Calculated properties

zinc-blende GaAs, nearest-neighbor Si_Ga–As_Ga pair, q = +1, point group Cs
functional: DFT-r2SCAN
remark: the cell may be too small
average Si–As bond length (4 bonds of the defect Si, 64-site supercell, single k-point): 2.371 Å
net μ_spin: 0 μ_B